An O atom (bonded to 1 In, 1 Ga and 1 Zn; 3.82 Å from the defect) at an O vacancy (charge 0; the missing O was bonded to 1 In, 1 Ga and 2 Zn; nearest metals Ga at 1.5 Å, In at 1.9 Å, Zn at 2.2 Å, Zn at 2.5 Å and In at 3.5 Å) in a-InGaZnO4 (cooling rate 270 K/ps) was studied in r2SCAN (remark: not checked against measurements; a learned potential made the glass; with the core hole its sign may differ), where its initial-state O 1s binding-energy shift (relative to its element's mean in the defect-free film) equals -0.51 eV and its initial-state O 1s binding-energy shift (relative to the same atom without the defect) equals -0.08 eV.